Simulation summary

Task: estimate the r²SCAN+rVV10 result for Cu3AsO4(103) [I-42m, #121] (remark: perhaps lowered by a distortion).
Answer: surface energy 0.3 J/m2

Q: What does HSE give for NaSm2IrO6 [P2_1/c, #14] (remark: 4f levels left out)?
A: The computed least direct gap is 1.35 eV.

Q: What does HSE give for LiGeSi3As4 [Pbam, #55]?
A: The computed least direct gap is 1.69 eV.

Q: What does r²SCAN+U give for Au2TiWO6 [C2, #5]?
A: The magnetic moment is 0.0 μB/atom.

Q: What does r²SCAN give for Sr2HfO4(110) [P4_2/ncm, #138]?
A: The surface energy is 1.1 J/m2.

Task: estimate the BEEF-vdW result for pyrochlore Sr2Bi2O7 (remark: the magnetic order is undecided).
Answer: largest atomic moment 0.32 μB, magnetisation 0.02 T, size of the spin polarisation at Fermi level 85 % and lead of parallel spins over the best other order -1 meV per magnetic atom

Task: estimate the r²SCAN result for Sr3MgGe5O14(11-21) [P321, #150].
Answer: surface energy 1.1 J/m2

Q: What does derived from HSE06, and from a hydrogen-like model (on r²SCAN+rVV10's band mass), and from the study of a defect (r²SCAN+rVV10, against HSE06's band edges) give for Cl_S in Ag2HfS3 [P31m, #157]?
A: The formation energy of the ionised donor at the conduction-band bottom is 1.30 eV.

Q: What does r²SCAN give for RhAl2 [I4/mmm, #139]?
A: The shear modulus is 54 GPa and the Young's modulus is 147 GPa.

Q: What does HSE give for Be4PTe2I [I-42m, #121]?
A: The computed band gap is 2.3 eV.

Task: estimate the RPBE result for MgNiIn2(010) [Cmcm, #63].
Answer: adsorption energy of H by RPBE 0.22 eV, adsorption energy of S by RPBE -1.55 eV and adsorption energy of H less that of S by RPBE 1.77 eV

Task: estimate the r²SCAN result for Fe13Pt3 [Amm2, #38].
Answer: bulk modulus 192 GPa

Q: What does r²SCAN give for Hf2ReIr [P4/mmm, #123]?
A: The bulk modulus is 225 GPa.

Task: estimate the the study of a defect in DD-RSH-CAM (with r²SCAN+rVV10's lattice and size correction) result for H_i in K3SbO [P-1, #2].
Answer: formation energy of interstitial H⁺ at the valence-band top, from H2 gas, by DD-RSH-CAM -0.12 eV

Q: What does HSE give for Ba7BiCu4Ir4O24 [P1, #1]?
A: The density is 8.04 g/cm³ and the energy above competing phases is 32 meV/atom.

Task: estimate the r²SCAN result for Ta6W20Cu [Im-3m] (no spin).
Answer: density 18.35 g/cm³, cohesive energy 7.80 eV/atom and states at Fermi level 0.525 per eV per atom

Task: estimate the HSE result for Mg2BeGa4Al2Te12 [C2, #5].
Answer: computed band gap 2.2 eV

Task: estimate the r²SCAN+U result for GaCrMoO6 [P42nm].
Answer: density 5.60 g/cm³ and energy above competing phases 45 meV/atom

Task: estimate the r²SCAN+rVV10 result for NaAc3GeTe3 [I4132].
Answer: bulk modulus 41 GPa

Task: estimate the r²SCAN result for Na2Sr4(O2)5 [C2/m, #12].
Answer: formation energy -1.8 eV/atom

Q: What does GGA-PBEsol give for NbIr3Ga2 [C2/m]?
A: The shear modulus is 130 GPa and the Young's modulus is 327 GPa.

Q: What does GGA-PBEsol give for CaRh3Zn2 [P6/mmm, #191]?
A: The shear modulus is 56 GPa and the Young's modulus is 148 GPa.

Task: estimate the HSE result for AlNbI8 [Cmcm, #63].
Answer: computed least direct gap 1.55 eV and computed band gap with spin-orbit coupling 1.40 eV

Q: What does r²SCAN+rVV10 give for In6AlAs7 [Cm, #8]?
A: The computed band gap is 0.4 eV.

Task: estimate the r²SCAN result for the (20-21) surface of h-ZrRuP [P-62m].
Answer: surface energy 1.9 J/m2

Task: estimate the r²SCAN result for NiIr2ZnGaGe2 [P4/nmm, #129].
Answer: bulk modulus 165 GPa

Q: What does r²SCAN+rVV10 give for wurtzite beryllium telluride(21-30)?
A: The surface energy is 0.6 J/m2.

Q: What does r²SCAN give for Ho2CrO6 [C2/c, #15] (remark: 4f moments left out)?
A: The magnetic moment is 0.0 μB/atom.

Task: estimate the r²SCAN+rVV10 result for NaPtAsS2(001) [P2_1, #4] (against: InP).
Answer: semilocal ionisation energy 4.53 eV and semilocal electron affinity 2.61 eV

Q: What does r²SCAN+D4 give for tungsten monosulfide (WS) [P6_3/m, #176]?
A: The volume is 21 Å³/atom.

Q: What does r²SCAN give for Mg2PtCu3 [R-3m]?
A: The density is 8.20 g/cm³, the energy above competing phases is -6 meV/atom, the cohesive energy is 3.84 eV/atom and the states at Fermi level is 0.26 per eV per atom.

Q: What does r²SCAN+rVV10 give for tellurium dioxide (TeO2) [P2_1/c, #14]?
A: The density is 5.93 g/cm³, the energy above competing phases is 29 meV/atom and the cohesive energy is 3.83 eV/atom.
Experiment gives TeO2 (P41212) a density of 5.9 g/cm³ and a cohesive energy of 241.8 kcal/mol, or 3.495 eV per atom.